Calculated properties

At the r2SCAN+D3(BJ) level, TiPt2S6 [C2/m] shows an average Ti-site bond length (6 nearest neighbors) of 2.434 Å.